{"compound": "SrAl2H2", "space_group": "P-3m1", "system": "(11-20) facet, 13.5 Å film", "method": "vdW-DF-C09", "density of states N(E) averaged over approximately EF ± 0.2 eV [states/eV per atom]": 0.292}